According to r2SCAN, the fcc Cu Σ19(331)[1-10] STGB containing a solute W atom (one solute per 1.11 nm² of boundary area) (remark: only its sign was checked against measurements) has a Rice-Wang change in the work of separation per solute atom (negative if embrittling) (solute at its most stable site on either fracture surface) of 0.20 eV and a change in the work of separation per area (solute at its most stable site on either fracture surface) of 0.03 J/m². At the PBEsol level, Ge at the Rh/SiO2 coincidence phase boundary, (111) plane of Rh against the O-terminated (0001) plane of α-quartz SiO2 (solute coverage 1 atom per 0.81 nm², 13:4 coincidence cell, 13.9° rotation, SiO2 strained -1.5% and -1.5%) (remark: the same calculation in r2SCAN missed its lab check; an idealized interface, with no sites tried inside the SiO2; may depend strongly on the coverage; the fracture surfaces are metastable; the bare oxygen-rich face may have a lower form) shows a Rice-Wang change in the work of separation per solute atom (negative if embrittling) (solute on the Rh fracture surface) of -1.29 eV. At the PBEsol level, interstitial C at the coincident interface between NiSi2(111) with Si termination and TiN(111) with N termination (solute coverage 1 atom per 0.88 nm², 7:12 coincidence cell, 10.9° rotation, TiN strained -2.8% and -2.8%) (remark: the same calculation in r2SCAN missed its lab check; an idealized interface, with no sites tried inside the TiN; the conductor would break within itself first; the fracture surfaces are metastable) shows a Rice-Wang change in the work of separation per solute atom (negative if embrittling) (solute on the NiSi2 fracture surface) of -0.06 eV. At the RPBE level, interstitial H at the (112)[1-10] symmetric tilt grain boundary in θ-CuAl2 (one solute per 0.83 nm² of boundary area) (remark: not checked against measurements; the fracture surfaces are metastable) shows a Rice-Wang change in the work of separation per solute atom (negative if embrittling) (solute at its most stable site on either fracture surface) of -0.80 eV. According to r2SCAN, Cu substituting for Ni at the coincidence interface of NiAl(110) with Ta-terminated WC-type TaN(0001) (one solute atom per 1.51 nm², matched at 13:20 surface cells, rotated by 16.1°, TaN strained by 1.5% and -0.6%) (remark: this method missed its lab check; an idealized interface, with no sites tried inside the TaN; the host has moments that may be an artifact; the conductor would break within itself first) has a Rice-Wang change in the work of separation per solute atom (negative if embrittling) (solute on the NiAl fracture surface) of -0.19 eV and a change in the work of separation per area (solute on the NiAl fracture surface) of -0.02 J/m². At the RPBE level, Cl substituting for Co at the coincidence interface of B20 CoSi(001) with TiN(001) (solute coverage 1 atom per 0.77 nm², 4:9 coincidence cell, 0° rotation, TiN strained -2.4% and -2.4%) (remark: the same calculation in r2SCAN missed its lab check; an idealized interface, with no sites tried inside the TiN; the interface was relaxed in a higher electronic state; the host has moments that may be an artifact) shows a Rice-Wang change in the work of separation per solute atom (negative if embrittling) (solute on the CoSi fracture surface) of -3.31 eV. According to RPBE, Si-site Sb at the symmetric tilt grain boundary with (103) boundary plane and [010] tilt axis in C11b MoSi2 (one solute per 0.99 nm² of boundary area) (remark: not checked against measurements) has a Rice-Wang change in the work of separation per solute atom (negative if embrittling) (solute at its most stable site on either fracture surface) of -2.28 eV. At the PBEsol level, Cr at the coincidence interface of Rh(111) with β-Si3N4(0001) (one solute atom per 1.56 nm², matched at 25:3 surface cells, rotated by 30°, Si3N4 strained by 2% and 2%) (remark: the same calculation in r2SCAN missed its lab check; an idealized interface, with no sites tried inside the Si3N4; the fracture surfaces are metastable; includes a transfer of charge that parted faces wouldn't have) shows a Rice-Wang change in the work of separation per solute atom (negative if embrittling) (solute on the Si3N4 fracture surface) of 1.06 eV. At the r2SCAN level, W-site Sn at the symmetric tilt grain boundary with (114) boundary plane and [1-10] tilt axis in C11b WSi2 (one solute per 0.82 nm² of boundary area) (remark: not checked against measurements) shows a Rice-Wang change in the work of separation per solute atom (negative if embrittling) (solute at its most stable site on either fracture surface) of -3.66 eV, a change in the work of separation per area (solute at its most stable site on either fracture surface) of -0.72 J/m² and a free-surface segregation energy from a substitutional site in bulk WSi2 (negative if bound) (solute at its most stable site on either fracture surface) of -6.21 eV. At the PBEsol level, Cu at the Ta Σ3 (111) symmetric tilt GB with [1-10] tilt axis (bcc) (one solute per 0.76 nm² of boundary area) (remark: only its sign in r2SCAN was checked against measurements) shows a Rice-Wang change in the work of separation per solute atom (negative if embrittling) (solute at its most stable site on either fracture surface) of -0.01 eV. At the PBEsol level, Ni at the Σ13 (431) symmetric tilt grain boundary about [-111] in bcc Mo (one solute per 1.01 nm² of boundary area) (remark: only its sign in r2SCAN was checked against measurements) shows a Rice-Wang change in the work of separation per solute atom (negative if embrittling) (solute at its most stable site on either fracture surface) of -0.20 eV. At the RPBE+D4 level, Mn dopant at the coincidence-site-lattice interface between Ir(111) and two stacked graphene sheets (1 solute atom/0.83 nm², supercell matching 13:16 surface cells, rotation θ = 13.9°, ε(graphene) = -0.5%, -0.5%) (remark: the same calculation in r2SCAN missed its lab check; an idealized interface, with no sites tried inside the graphene; its dispersion energy is unsure; its electronic state is unsure) shows a Rice-Wang change in the work of separation per solute atom (negative if embrittling) (solute on the graphene fracture surface) of 4.24 eV. According to RPBE, In at the (10-13)[1-210] symmetric tilt grain boundary of hcp Ru (one solute per 0.67 nm² of boundary area) (remark: only its sign in r2SCAN was checked against measurements) has a Rice-Wang change in the work of separation per solute atom (negative if embrittling) (solute at its most stable site on either fracture surface) of -1.84 eV. At the r2SCAN level, Ru at the coincidence interface of Mo(110) with N-terminated WC-type TaN(0001) (one solute atom per 1.05 nm², matched at 15:14 surface cells, rotated by 0.4°, TaN strained by 1.4% and -0.7%) (remark: this method missed its lab check; an idealized interface, with no sites tried inside the TaN; the fracture surfaces are metastable) shows a Rice-Wang change in the work of separation per solute atom (negative if embrittling) (solute on the TaN fracture surface) of 0.88 eV and a change in the work of separation per area (solute on the TaN fracture surface) of 0.13 J/m². According to RPBE, Pd at the coincidence interface of Mo(110) with TiN(001) (one solute atom per 0.84 nm², matched at 12:10 surface cells, rotated by 26.2°, TiN strained by -1.9% and -4.1%) (remark: the same calculation in r2SCAN missed its lab check; an idealized interface, with no sites tried inside the TiN; the fracture surfaces are metastable) has a Rice-Wang change in the work of separation per solute atom (negative if embrittling) (solute on the TiN fracture surface) of 1.73 eV. According to RPBE, C occupying an interstitial site at the coincidence-site-lattice (CSL) interface of tetragonal MoSi2(110) and WC-structured TaN(0001) with N termination (solute coverage 1 atom per 0.71 nm², 4:9 coincidence cell, 0.1° rotation, TaN strained 2.8% and 2.5%) (remark: the same calculation in r2SCAN missed its lab check; an idealized interface, with no sites tried inside the TaN; the fracture surfaces are metastable) has a Rice-Wang change in the work of separation per solute atom (negative if embrittling) (solute on the TaN fracture surface) of 0.80 eV. At the RPBE level, Al at the Cu(111)/β-Si3N4(0001) coincidence interface (solute coverage 1 atom per 0.50 nm², 9:1 coincidence cell, 0° rotation, Si3N4 strained -0.3% and -0.3%) (remark: the same calculation in r2SCAN missed its lab check; an idealized interface, with no sites tried inside the Si3N4; the fracture surfaces are metastable; the conductor would break within itself first; holds only for this coverage, as the guest rebuilds the face; includes a transfer of charge that parted faces wouldn't have) shows a Rice-Wang change in the work of separation per solute atom (negative if embrittling) (solute on the Si3N4 fracture surface) of -0.71 eV. At the r2SCAN level, Ru substituting for Ni at the coincidence interface of NiAl(110) with N-terminated wurtzite AlN(000-1) (one solute atom per 0.93 nm², matched at 8:11 surface cells, rotated by 12.4°, AlN strained by 3.7% and -2.7%) (remark: this method missed its lab check; an idealized interface, with no sites tried inside the AlN; the conductor would break within itself first) shows a Rice-Wang change in the work of separation per solute atom (negative if embrittling) (solute on the NiAl fracture surface) of 0.26 eV and a change in the work of separation per area (solute on the NiAl fracture surface) of 0.04 J/m². At the RPBE level, tetragonal MoSi2(110)/β-Si3N4(0001) coincidence interface with Mn substituting for Mo (solute coverage 1 atom per 0.53 nm², 3:1 coincidence cell, 29.9° rotation, Si3N4 strained 3.1% and 2.8%) (remark: the same calculation in r2SCAN missed its lab check; an idealized interface, with no sites tried inside the Si3N4; the fracture surfaces are metastable) shows a Rice-Wang change in the work of separation per solute atom (negative if embrittling) (solute on the MoSi2 fracture surface) of 0.70 eV. At the r2SCAN level, O substituting for N at the Σ7 (21-30) twin boundary in WC-type TaN (one solute per 0.90 nm² of boundary area) (remark: not checked against measurements; the cut leaves faces that lie above the crystal's plain ones) shows a Rice-Wang change in the work of separation per solute atom (negative if embrittling) (solute left where the cleavage finds it) of 0.37 eV, a change in the work of separation per area (solute left where the cleavage finds it) of 0.07 J/m² and a free-surface segregation energy from a substitutional site in bulk TaN (negative if bound) (solute left where the cleavage finds it) of -0.99 eV. At the r2SCAN level, substitutional Mn on Mo sites at the MoSi2(110)/TiN(111) interface (tetragonal MoSi2, N-terminated TiN) (solute coverage 1 atom per 0.71 nm², 4:9 coincidence cell, 0.1° rotation, TiN strained 0.9% and 0.6%) (remark: this method missed its lab check; an idealized interface, with no sites tried inside the TiN; a lower, rearranged form isn't counted; the host has moments that may be an artifact; the fracture surfaces are metastable) shows a Rice-Wang change in the work of separation per solute atom (negative if embrittling) (solute on the MoSi2 fracture surface) of -0.61 eV and a change in the work of separation per area (solute on the MoSi2 fracture surface) of -0.14 J/m². According to r2SCAN, Ge at the Ir Σ11 (113) symmetric tilt GB with [1-10] tilt axis (fcc) (one solute per 0.86 nm² of boundary area) (remark: only its sign was checked against measurements) has a Rice-Wang change in the work of separation per solute atom (negative if embrittling) (solute at its most stable site on either fracture surface) of -2.11 eV and a change in the work of separation per area (solute at its most stable site on either fracture surface) of -0.39 J/m². At the r2SCAN level, silver at the coincidence-lattice interface of iridium (111) with the titanium-terminated (111) face of TiN (solute coverage 1 atom per 1.02 nm², 16:13 coincidence cell, 13.9° rotation, TiN strained 0.8% and 0.8%) (remark: this method missed its lab check; an idealized interface, with no sites tried inside the TiN; the conductor would break within itself first) shows a Rice-Wang change in the work of separation per solute atom (negative if embrittling) (solute on the TiN fracture surface) of -1.29 eV and a change in the work of separation per area (solute on the TiN fracture surface) of -0.20 J/m². At the r2SCAN level, F at the Σ19 (116) symmetric tilt grain boundary about [1-10] in bcc W (one solute per 0.62 nm² of boundary area) (remark: only its sign was checked against measurements; the host has moments that may be an artifact) shows a Rice-Wang change in the work of separation per solute atom (negative if embrittling) (solute left where the cleavage finds it) of -3.02 eV and a change in the work of separation per area (solute left where the cleavage finds it) of -0.78 J/m².